{"compound": "tetragonal VCo4Al3", "space_group": "P4/mmm", "method": "WC", "calculated E_gap [eV]": 0.00}
{"compound": "hexagonal Al2CuAgO4", "space_group": "P-6m2", "method": "DFT-r2SCAN", "bulk modulus B [GPa]": 182}
{"compound": "orthorhombic VSnO4", "space_group": "Pmc2_1", "method": "DFT-r2SCAN", "atomic volume [A^3/atom]": 12.1}
{"compound": "GeBiSbTe4", "system": "2D slab", "method": "sX-LDA", "calculated E_gap [eV]": 0.38}